Computed values

[HSE06 on r2SCAN geometries] non-crystalline InGaZnO₄, O atom (bonded to 1 In, 1 Ga and 2 Zn; 3.31 Å from the defect) at interstitial H (charge +1; as a hydroxyl; nearest metals Ga at 2.3 Å, In at 2.6 Å, Ga at 2.6 Å, Zn at 2.7 Å and Ga at 2.9 Å) (remark: such values missed their lab check; a learned potential made the glass): ¹⁷O quadrupolar coupling constant C_Q = -2.35 MHz
[PBE0-D3(BJ)/SMD//B3LYP-D4] the aqueous reaction HF + Si(OH)3(C(SiH3)3) → SiF(OH)3 + SiH3(CH(SiH3)2), undissociated molecules at 1 mol/L in pure water, no explicit solvent (remark: checked against only a few measurements; the continuum hydrates HF too weakly): Gibbs free energy of reaction at 25 °C = -114.3 kJ mol⁻¹
[r2SCAN+rVV10//rev-vdW-DF2] TaI₃ adsorbed on the Si-terminated TaSi₂(101̄2) surface (remark: the same calculation in rev-vdW-DF2 missed its lab check; the surface itself rearranges): binding energy to the surface (negative if bound) = -5.22 eV, formation energy referenced to solid Ta and gas-phase HI and H₂ = -5.14 eV
[CCSD(T)//PBE0-D3(BJ)] gas-phase reaction CoHBr → Co + HBr (remark: not checked against measurements; the program warned about an electronic state): one-step activation enthalpy at 298 K = 229.2 kJ mol⁻¹
[PBEsol ΔSCF on r2SCAN+rVV10 geometries] pristine ruthenium (0001) substrate, N atom (bonded to 3 C, and to Ru of the surface) of intact adsorbed NEt3, adsorbate coverage of 0.99 per nm² (remark: its lab check passed, but had no case like this): N 1s core-level binding energy relative to EF (calibrated against one experimental peak) = 399.96 eV
[RPBE//r2SCAN+rVV10] bare m-HfO₂(001) surface, etch step (*Cl)3(*O)(*OH)HfCl → the surface without it + HfCl4(g) (HfCl4 leaving; once the site has reacted with 4 HCl), simulation cell with a 1.06 nm² cross-section parallel to the surface (remark: not checked against measurements; it's only for a move to another site; the surface is metastable, as it has a lower form): reaction energy with the adsorbed products as the final state = -2.19 eV
[unimolecular rate theory on CCSD(T)//PBE0-D3(BJ)] gaseous cyclo[CH2CH2CH2CH2CHCH], 10 Pa diluted in 100 Pa N₂ (remark: the same calculation in ωB97M-V missed its lab check on main-group rates; faster routes may be missing): log10(total rate constant/s⁻¹) for single-step unimolecular thermal decomposition at 100 °C = -23.6, log10(total rate constant/s⁻¹) for single-step unimolecular thermal decomposition at 200 °C = -15.9, log10(total rate constant/s⁻¹) for single-step unimolecular thermal decomposition at 300 °C = -10.8, log10(total rate constant/s⁻¹) for single-step unimolecular thermal decomposition at 400 °C = -7.3, T at which k_uni,tot = 0.01 s⁻¹ (one-step decomposition) = 630 °C
[harmonic transition-state theory on rev-vdW-DF2] loss of one H atom from adsorbed CCHOH to the Ir(111) surface, leaving CCHO* and H* (remark: this method missed its lab check on barriers): log10 of the forward rate coefficient in s⁻¹ at 200 °C = 8.8, log10 of the forward rate coefficient in s⁻¹ at 300 °C = 9.6, log10 of the forward rate coefficient in s⁻¹ at 400 °C = 10.1, log10 of the reverse reaction rate per site in s⁻¹ at unit coverages and 300 °C = 9.8